Simulation summary

When an O vacancy with 2 neighboring O replaced by 2 N, near the a-Al2O3/a-SiO2 interface (depth in a-Al2O3 = 1.2 Å, relative to interface 1) is calculated with HSE06 (remark: one site in one model; includes a wider rearrangement of the stack; this method missed its lab check), the E(+1/0) − EV, with EV of amorphous Al2O3 is 1.60 eV.